[PET-OMat-S (machine-learned potential)] YHfGa6 (P4/mmm): shear modulus (Hill average) = 33.07 GPa, Young's modulus (Hill average) = 85.64 GPa, elastic constant C11 = 122.7 GPa, elastic constant C12 = 48.11 GPa, elastic constant C13 = 43.31 GPa, elastic constant C33 = 112.2 GPa
[PET-MAD-S 1.6 (machine-learned potential)] AlMo4N2Si (P-6m2, No. 187) (remark: doubtful: the cell is unstable against strain in DFT): shear modulus (Hill average) = 127.7 GPa, Young's modulus (Hill average) = 319.2 GPa, elastic constant C11 = 358.8 GPa, elastic constant C12 = 149.2 GPa, elastic constant C13 = 98.67 GPa, elastic constant C33 = 509.7 GPa
[PET-OMat-S (machine-learned potential)] CuPd2Zn (C2/m, No. 12): shear modulus (Hill average) = 49.48 GPa, Young's modulus (Hill average) = 133.0 GPa, Poisson's ratio (Hill average) = 0.344, longitudinal speed of sound in a polycrystal = 4.572 km/s, transverse speed of sound in a polycrystal = 2.229 km/s, elastic Debye temperature = 307.5 K
[PET-OMAD-S (machine-learned potential)] Tl3InP2Sb2 (C2): shear modulus (Hill average) = 19.00 GPa, Young's modulus (Hill average) = 49.89 GPa, Poisson's ratio (Hill average) = 0.313, longitudinal speed of sound in a polycrystal = 3.181 km/s, transverse speed of sound in a polycrystal = 1.661 km/s, elastic Debye temperature = 175.8 K
[PET-OMat-S (machine-learned potential)] AgRhW2 (Pmm2, No. 25): shear modulus (Hill average) = 77.00 GPa, Young's modulus (Hill average) = 208.4 GPa, Poisson's ratio (Hill average) = 0.353, longitudinal speed of sound in a polycrystal = 4.702 km/s, transverse speed of sound in a polycrystal = 2.240 km/s, elastic Debye temperature = 299.9 K
[rVV10] ordered Ba0.5Sr0.5Ge2P2 (P2/m, No. 10): shear modulus (Hill average) = 32.13 GPa, Young's modulus (Hill average) = 77.67 GPa, energy of mixing from SrGe2P2 and BaGe2P2 in the R-3m structure = 2.656 meV/atom, Poisson's ratio (Hill average) = 0.209
[MACE-MPA-0 (machine-learned potential)] CdZn4O5 (I-4m2): shear modulus (Hill average) = 33.52 GPa, Young's modulus (Hill average) = 91.79 GPa, elastic constant C11 = 180.3 GPa, elastic constant C12 = 65.15 GPa, elastic constant C13 = 105.2 GPa, elastic constant C33 = 141.3 GPa
[PET-MAD-S 1.6 (machine-learned potential)] ordered Hg0.4Zn0.6Se0.8Te0.2 (R3m, No. 160): shear modulus (Hill average) = 20.82 GPa, Young's modulus (Hill average) = 55.02 GPa, elastic constant C11 = 79.12 GPa, elastic constant C12 = 34.74 GPa, elastic constant C13 = 33.53 GPa, elastic constant C33 = 102.5 GPa
[GGA-PBEsol] MgTiN2 (R-3m): shear modulus (Hill average) = 164.8 GPa, Young's modulus (Hill average) = 393.6 GPa, elastic constant C11 = 484.0 GPa, elastic constant C12 = 105.1 GPa, elastic constant C13 = 81.91 GPa
[MACE-MPA-0+D3(BJ) (machine-learned potential)] ordered Sr0.5Ca1.5CdO3 (C2, No. 5): shear modulus (Hill average) = 61.21 GPa, Young's modulus (Hill average) = 154.7 GPa, highest zone-centre vibration of the computed cell = 458.3 cm⁻¹, energy of mixing from SrCa5O6 and SrCd5O6 in the C2/m structure = -15.93 meV/atom, Poisson's ratio (Hill average) = 0.264, longitudinal speed of sound in a polycrystal = 6.053 km/s
[GGA-PBEsol] Br3Cl2In2Tl3 (Cm, No. 8): shear modulus (Hill average) = 6.72 GPa, Young's modulus (Hill average) = 18.26 GPa, highest zone-centre vibration of the computed cell = 127.3 cm⁻¹, Poisson's ratio (Hill average) = 0.359, longitudinal speed of sound in a polycrystal = 2.306 km/s, transverse speed of sound in a polycrystal = 1.082 km/s
[PET-OMAD-S (machine-learned potential)] AlIn2N3 (Imm2, No. 44): shear modulus (Hill average) = 66.14 GPa, Young's modulus (Hill average) = 173.2 GPa, Poisson's ratio (Hill average) = 0.310, Vickers hardness (empirical estimate) = 9.986 GPa, longitudinal speed of sound in a polycrystal = 6.291 km/s, transverse speed of sound in a polycrystal = 3.303 km/s
[PET-OMAD-S (machine-learned potential)] Nb2VC3 (P-3m1): shear modulus (Hill average) = 156.5 GPa, Young's modulus (Hill average) = 396.5 GPa, elastic constant C11 = 479.3 GPa, elastic constant C12 = 169.5 GPa, elastic constant C13 = 204.3 GPa, elastic constant C33 = 435.5 GPa
[PET-OMAD-S (machine-learned potential)] Mg2HgZn2Te5 (R3m): shear modulus (Hill average) = 13.87 GPa, Young's modulus (Hill average) = 37.32 GPa, elastic constant C11 = 61.86 GPa, elastic constant C12 = 30.58 GPa, elastic constant C13 = 26.68 GPa, elastic constant C33 = 71.15 GPa
[MACE-MPA-0 (machine-learned potential)] scandium tantalate (I-4m2, No. 119): shear modulus (Hill average) = 55.53 GPa, Young's modulus (Hill average) = 149.8 GPa, elastic constant C11 = 337.2 GPa, elastic constant C12 = 103.9 GPa, elastic constant C13 = 116.4 GPa, elastic constant C33 = 189.5 GPa
[PET-OMat-S (machine-learned potential)] Al2GdZn2 (I4/mmm, No. 139): shear modulus (Hill average) = 49.54 GPa, Young's modulus (Hill average) = 122.2 GPa, elastic constant C11 = 126.5 GPa, elastic constant C12 = 40.00 GPa, elastic constant C13 = 56.71 GPa, elastic constant C33 = 128.0 GPa